Calculated properties

ωB97M-V//ωB97X-D3(BJ) (ωB97X-V for some structures) predicts that the gas-phase reaction MoO2(acac)2 + cyclo[NHSiH2NHSiH2] → MoO2(NHSiH2NHSiH2OC(CH3)(CHC(O)(CH3)))(acac) (second reactant: a molecular model of a silazane ring of two Si; surface modeled: silicon nitride; acac: acetylacetonate) (remark: another of the model's groups binds in the highest saddle, which may lie too low) has an Eckart tunnelling factor κ at 100 °C for the highest TS of 1, an Eckart tunnelling factor κ at 200 °C for the highest TS of 1, an Eckart tunnelling factor κ at 300 °C for the highest TS of 1 and an Eckart tunnelling factor κ at 400 °C for the highest TS of 1.

rev-vdW-DF2 gives Al(N(CH3)2)2F* ⟶ Al(N(CH3)2)2* + F* over Al-terminated D023-ZrAl3(110) (remark: this method missed its lab check) a reaction barrier measured from the adsorbed reactant of 0.56 eV and a transition-state level on the energy profile, with the gas-phase reactant as zero of -2.54 eV.

ωB97M-V/C-PCM//B3LYP-D4 predicts that Ge-Ge bond cleavage in Ge(GeH3)(OH)2-GeH3 (a cluster model of germanium) by HF2⁻ in aqueous solution (no additional explicit waters, 1 M etchant, associative pathway) (remark: this method missed its lab check; the vibrations don't confirm a saddle; with so few waters the separated reactants lie too high, so the etchant seems too reactive) has a ΔG(separated reactants → TS2) for Ge–Ge bond cleavage at 25 °C of 90.4 kJ mol⁻¹.

r2SCAN predicts that an In atom (bonded to 6 O at 2.10 to 2.30 Å) in amorphous indium-zinc oxide (1:5 In:Zn) (no defects, quench #3) (remark: such values missed their lab check, which had only other elements; a learned potential made the glass) has a ¹¹⁵In NQCC (C_Q) of 122 MHz and a quadrupolar asymmetry parameter ηQ of 0.76.

optB86b-vdW on r2SCAN geometries gives Ag on B's site in NbB2 in P6/mmm (remark: not checked against measurements) an Ag impurity formation energy, referenced to bulk Ag and bulk B of 4.73 eV.

r2SCAN gives near-interface O vacancy in Al2O3/Si(001) (2.8 Å into the amorphous Al2O3 from interface 1, the upper (001) face of Si against Al2O3, total charge +1, reaction: H in the O vacancy → the vacancy + H on a nearby anion) (remark: one path at one site in one model; not checked against measurements) an ETS − EIS of 3.32 eV, an activation energy for the reverse reaction, Ea,r of 0.75 eV and a ΔE = E_final − E_initial of 2.57 eV.

r2SCAN predicts that an O atom (bonded to 1 In and 2 Ga; 1.95 Å from the defect) at interstitial H (charge +1; as a hydroxyl; nearest metals Ga at 2.5 Å, In at 2.6 Å, Ga at 2.7 Å, In at 2.9 Å and Ga at 2.9 Å) in In-Ga-Zn oxide (amorphous, 2:3:1 metal atomic ratio) (remark: such values missed their lab check; a learned potential made the glass) has a ¹⁷O NMR quadrupolar coupling parameter C_Q of -4.96 MHz and a quadrupolar asymmetry parameter ηQ of 0.87.

r2SCAN+rVV10 predicts that Si2Cl6 adsorbed on bare GaN(10-10) (coverage 1.01 per nm², intact) (remark: partly dissociated, with a bond stretched by over 18%; at best metastable, as a reacted form is lower in r2SCAN+rVV10) has a shortest Cl_ads–Ga_surf bond distance of 2.31 Å, a shortest Si_ads–N_surf bond distance of 1.76 Å, a largest change in Si-Cl bond length on adsorption of 0.447 Å and a largest-magnitude change in Si-Si bond length on adsorption (signed) of 0.065 Å.

rev-vdW-DF2//r2SCAN+rVV10 predicts that the reaction O-H* + BBr3 → O-BBr2* + HBr (first ligand exchange) on monoclinic HfO2(-111) hydroxylated to 2.3 terminal OH/nm² and 2.3 bridging OH/nm² (cell area 1.31 nm²) (remark: r2SCAN+rVV10 missed its lab check on barriers; a higher saddle may lie on the way; a lower path may exist; the products lie above the transition state; the saddle covers only a later part of the step) has a forward barrier relative to the initial state of the path of 0.50 eV and a transition state energy ETS referenced to the non-interacting reactants of -1.93 eV.

r2SCAN predicts that a Zn atom (bonded to 4 O; 3.21 Å from the defect) at an O vacancy holding two H (charge 0; as two H on metals; the missing O was bonded to 1 Ga and 3 Zn; nearest metals Zn at 2.0 Å, Ga at 2.2 Å, Zn at 2.3 Å, Zn at 2.3 Å and Ga at 3.3 Å) in amorphous Ga-Zn oxide (Ga:Zn = 1:2) (remark: not checked against measurements; a learned potential made the glass; with the core hole its sign may differ) has an initial-state contribution to the Zn 1s binding energy shift from the average over Zn atoms in the defect-free film of 0.50 eV and an initial-state Zn 1s core-level binding energy shift relative to the same atom in the defect-free structure of 0.16 eV.

r2SCAN on r2SCAN+rVV10 geometries gives a Cl atom (bonded to Hf, and to In of the surface) of intact adsorbed HfCl4 on clean bixbyite In2O3(111) surface (surface coverage 0.56 nm⁻²) (remark: partly dissociated, with a bond stretched by over 18%; at best metastable, as a reacted form is lower) a Cl Bader charge (ground state) of -0.70 e, a Bader charge of Cl with the core hole (hole charge included) of -0.01 e and a Bader electrons gained by the adsorbate upon core-hole creation (overestimates the charge transfer) of 0.23.

r2SCAN ΔSCF on r2SCAN+rVV10 geometries gives a C atom (in C2H5Zn; bonded to 3 H and C) of reacted ZnEt2 (split into C2H5Zn (on O) and C2H5 (on Zn)) on hydroxylated wurtzite ZnO(0001), with 5.6 bridging OH per nm² (coverage 0.92 per nm²) (remark: not checked against measurements; the slab has an unscreened polarization field; other products may be lower) a carbon 1s binding-energy shift relative to gas-phase Zn(C2H5)2 C bonded to 3 H and C of -2.29 eV, an initial-state part of the C 1s shift (relative to C bonded to 3 H and C in gaseous ZnEt2) of -1.32 eV and a final-state (screening) part of the C 1s shift relative to C bonded to 3 H and C in gaseous ZnEt2 of -0.97 eV.

r2SCAN+rVV10//rev-vdW-DF2 predicts that RuOF4(ads) → RuF4(ads) + O(ads) on Ru(0001) at an Al precoverage of 13.8 nm⁻² (supercell area of 1.02 nm²) (remark: the same calculation in rev-vdW-DF2 missed its lab check on clean surfaces' barriers; no saddle, as the path falls straight to the products; further bonds break past the saddle; the top lies below the separated reactants or products) has a peak energy of the proposed reaction pathway with respect to the gaseous reactant of -8.89 eV.

ωB97M-V/SMD//B3LYP-D4 predicts that the transition state in the aqueous oxidation of the Si-Ge bond of SiH2(GeH3)-GeH3 (a cluster model of SiGe) by H2O2 (no further explicit waters, etchant at 1 mol/L, one-step oxidation; at this point: Si-O forms, Ge-O forms, Si-Ge breaks and O-O breaks) has a Si–Ge(leaving group) Wiberg bond index of 0.93, an IAO net charge q(Si) of the central atom of 0.41 e, a charge of the departing Ge atom in the intrinsic atomic orbital basis of 0.21 e and a Wiberg index of the developing Si···O bond of 0.23.

r2SCAN on HSE06 geometries predicts that sulfur replacing oxygen adjacent to aluminum replacing silicon in α-quartz SiO2 (charge 0, spin 1/2, about C1 symmetry, nucleus: S with 1 Si at 2.12 Å and 1 Al at 2.33 Å, part of the defect and with the most spin) (remark: the isotropic part lacks core polarization) has an isotropic ³³S hyperfine constant of 50.8 MHz and a ³³S axial hyperfine coupling constant b (where A∥ = a + 2b) of 78.5 MHz.

RPBE predicts that interstitial F at the metastable form of the coincidence interface of C54 TiSi2(001) with N-terminated TiN(111) (one solute atom per 1.38 nm², matched at 7:19 surface cells, rotated by 4.2°, TiN strained by -3.1% and -3.6%, with a the shortest axis and c the longest) (remark: not checked against measurements; an idealized interface, with no sites tried inside the TiN; the clean interface may be only metastable) has an interstitial segregation energy from bulk TiSi2 at the lowest-energy segregation site (negative if exothermic) of -2.98 eV.